Computed values

* Si nitride Si-N scission by H$_{2}$SO$_{4}$ (Si(NH$_{2}$)$_{3}$-N(SiH$_{3}$)$_{2}$ cluster, aqueous phase), 3 further explicit waters, etchant at 1 mol/L, its parts already together, associative path: LC-ωPBE-D3(BJ)/SMD//B3LYP-D4 (remark: this method missed its lab check; probably overstates the barrier, as another protonated group would leave first; ωB97M-V's Si-N barriers are far below those from measured etch rates) Gibbs energy barrier at 25 °C (largest rise from the reactants or any minimum reached first) 78.9 kJ/mol, log10 of the Eyring rate per bond in s⁻¹ (25 °C, 1 mol/L of preassociated etchant) -1.0
* gas-phase reaction In(NMe2)(OiPr)2 → In(OiPr)2 + NMe2: a collision-limit estimate on CCSD(T)//PBE0-D3(BJ) (remark: not checked against measurements) log10 of an upper bound on the high-pressure rate constant in s⁻¹ (200 °C) -6.6, log10 of an upper bound on the high-pressure rate constant in s⁻¹ (300 °C) -2.0, log10 of an upper bound on the high-pressure rate constant in s⁻¹ (400 °C) 1.1
* C-segregated Ir(111)/Ti(0001) coincidence interface, one solute atom per 1.02 nm², matched at 16:13 surface cells, rotated by 13.9°, Ti strained by 2.7% and 2.7%: GGA-PBEsol (remark: the same calculation in r2SCAN missed its lab check; an idealized interface, with no sites tried inside the Ti; the interface's composition is only metastable; a lower structure may exist; the conductor would break within itself first) Rice-Wang change in the work of separation per solute atom (negative if embrittling) (solute on the Ir fracture surface) 0.20 eV
* atomic N adlayer on Al-terminated NiAl(100), 1.0 nm² cell: r2SCAN+rVV10//rev-vdW-DF2 (remark: not checked against measurements; lies above a mixture of thinner and denser layers in rev-vdW-DF2) mean formation energy per adsorbate (6.0 per nm², against N2(g)) -1.63 eV, mean formation energy per adsorbate (8.0 per nm², against N2(g)) -1.65 eV, mean formation energy per adsorbate (10.0 per nm², against N2(g)) -1.59 eV